Simulation summary

harmonic transition-state theory on r2SCAN+rVV10//rev-vdW-DF2 run on surface reaction HCOOH(ads) → HCO(ads) + OH(ads) on CH2CHCH2-covered Ir(211) (1.8 CH2CHCH2 per nm²), slab cell with a surface area of 1.09 nm² (remark: the same calculation in rev-vdW-DF2 missed its lab check on clean surfaces' barriers; any barrier to entering the layer is left out) finished: log10 of the reactive sticking probability at 300 °C, assuming no blocking by the layer = 0.0
harmonic transition-state theory on rev-vdW-DF2 run on NH3* → NH2* + H* on Mo(321) precovered with 3.6 N(CH3)2/nm², slab cell with a surface area of 1.11 nm² (remark: this method missed its lab check on clean surfaces' barriers; any barrier to entering the layer is left out) finished: log10 of the reactive sticking probability at 300 °C, assuming no blocking by the layer = -1.7
harmonic transition-state theory on RPBE//rev-vdW-DF2 run on the reaction CH3CH2I* → CH3CHI* + H* on Ru(0001) precovered with 1.3 dmbd per nm², 1.59 nm² cell, dmbd: 2,3-dimethylbutadiene (remark: any barrier to entering the layer is left out; only an estimate, as no saddle converged; further bonds break past the saddle) finished: log10 of the reactive sticking probability at 300 °C, assuming no blocking by the layer = -14.1
harmonic transition-state theory on RPBE//rev-vdW-DF2 run on reaction Cu(hfac)(cod)* → Cu(hfac)* + cod* on Al-terminated θ-CuAl2(001) precovered with 13.7 H per nm², 1.83 nm² cell, cod: 1,5-cyclooctadiene, hfac: hexafluoroacetylacetonate (remark: the barrier may be too high, as the path starts above the reactants' lowest state; the surface itself rearranges; the layer rearranges into a higher form than its reference, and a lower one may exist; may include a further rebuilding of the surface; the path may rise further; any barrier to entering the layer is left out; only an estimate, as no saddle converged; may be too fast, as any rise to the separated fragments isn't counted; further bonds break past the saddle) finished: log10 of the reactive sticking probability at 300 °C, assuming no blocking by the layer = -12.4
harmonic transition-state theory on optB88-vdW//rev-vdW-DF2 run on the reaction N2H4* → NH2NH* + H* on Rh(111) precovered with 1.9 (Cp) per nm², 1.57 nm² cell (remark: the same calculation in rev-vdW-DF2 missed its lab check on clean surfaces' barriers; any barrier to entering the layer is left out) finished: log10 of the reactive sticking probability at 300 °C, assuming no blocking by the layer = -0.3
harmonic transition-state theory on optB88-vdW//rev-vdW-DF2 run on reaction Ni(CH2CHCH2)(Cp)* → Ni(CH2CHCH)(Cp)* + H* on Ni/Si-terminated NiSi(111) precovered with 2.6 H per nm², slab cell with a surface area of 1.16 nm² (remark: the same calculation in rev-vdW-DF2 missed its lab check on clean surfaces' barriers; the surface itself rearranges; the layer rearranges into a higher form than its reference, and a lower one may exist; may be too fast, as any rise to the separated fragments isn't counted) finished: log10 of the reactive sticking probability at 300 °C, assuming no blocking by the layer = -4.4
harmonic transition-state theory on optB88-vdW//rev-vdW-DF2 run on AlMe2Cp(a) → AlMeCp(a) + CH3(a) over Al/Ru-terminated RuAl (110) (remark: the same calculation in rev-vdW-DF2 missed its lab check on barriers; no saddle was found on the path) finished: common logarithm of the reaction probability per molecule striking the surface from the gas at 300 °C = 0.0
harmonic transition-state theory on r2SCAN+rVV10//rev-vdW-DF2 run on SiH3CH3* → SiH2CH3* + H* on the Si-terminated tetragonal MoSi2(112) surface with 6.5 CH3/nm² preadsorbed, slab cell with a surface area of 1.24 nm² (remark: the same calculation in rev-vdW-DF2 missed its lab check on clean surfaces' barriers; the layer has a lower arrangement that the search missed; the barrier may be far too high, as the path may not begin at the reactant's lowest pose; the surface itself rearranges; counts from the reactant's rearranged layer; the top may be too high, as its layer is in a higher form than the reactant's; may include a further rebuilding of the surface; the barrier may be far too high, as the top wasn't joined to the reactant; no saddle, as the path falls straight to the products) finished: log10 of the reactive sticking probability at 300 °C, assuming no blocking by the layer = -8.4